Computed values

Mg₃Al₂ in Cmmm; DFT (r2SCAN); volume-normalised absorption cross-section of a small spherical particle in water over 400–700 nm 5.7 μm²/μm³; volume-normalised absorption cross-section of a small spherical particle in water over 700–1350 nm 1.2 μm²/μm³
Rh₂NbSn in I4/mmm; DFT (r2SCAN); Sn 5p electron count per atom (filled states) 2.8; barycentre of the filled part of the Sn 5p band referenced to the Fermi energy -4.36 eV
K₂SrSn₄ in C2/c; DFT (r2SCAN); mean Bader effective charge Q_B of K 0.73 e; mean Bader effective charge Q_B of Sr 1.42 e; mean Bader effective charge Q_B of Sn -0.72 e
Zr₂V₃Fe in P6₃/mmc; DFT (r2SCAN); minimum V–Fe interatomic distance 2.53 angstrom; minimum Zr–V interatomic distance 2.91 angstrom
Sc2Fe17C2 in C2/m; DFT (r2SCAN); Sc local moment -0.26 μ_B; C local moment -0.12 μ_B
LaOsSi in P4/nmm; DFT (r2SCAN); Re(ε) at 633 nm 10; imaginary permittivity ε″ at 633 nm 13
MoFe₂ in Fd3̄m; DFT (r2SCAN); theoretical band gap 0.00 eV
Fr₃Na(O₂)₄ in I4̄2m; DFT (r2SCAN); modulus of the O atomic spin moment with SO coupling 0.31 μ_B
Pr₅Ni₁₉ in R3̄m; DFT (r2SCAN); average volume of praseodymium atoms by Bader partitioning 18.3 Å3; average volume of nickel atoms by Bader partitioning 13.4 Å3
La₃Al₂Ge₄ in C2/m; DFT (r2SCAN); elastic tensor component C11 118 GPa; elastic tensor component C12 51.9 GPa; elastic tensor component C13 18.6 GPa; elastic tensor component C22 125 GPa; elastic tensor component C23 63.8 GPa; elastic tensor component C33 124 GPa
Sr2Ni3Zn2 in C2/m; DFT (r2SCAN); resistivity–mean free path product along the worst axis 32.8 ×10⁻¹⁶ Ω m²
TaMnNi in Imma; DFT (r2SCAN); ΔE_f -0.18 eV/atom
Y3Ga2 in I4/mcm; DFT (r2SCAN); average volume of yttrium atoms by Bader partitioning 18.6 Å3; average volume of gallium atoms by Bader partitioning 35.2 Å3
Rb₃Ag₂NiF₉ in P3̄m1; r2SCAN+U; logarithmic derivative of the magnetic moment with respect to volume 0.19; incompressibility K 72.0 GPa
Y6SnS4 in Cmcm; DFT (r2SCAN); Fermi-level DOS including spin-orbit effects 0.41 per eV per atom
La₃RuBi in Pm; r2SCAN+rVV10; La 5d projected DOS at the Fermi level (states/eV per La atom) 0.75; La 4f projected DOS at the Fermi level (states/eV per La atom) 0.080; Ru 4d projected DOS at the Fermi level (states/eV per Ru atom) 0.33; Bi 6s projected DOS at the Fermi level (states/eV per Bi atom) 0.009; Bi 6p projected DOS at the Fermi level (states/eV per Bi atom) 0.13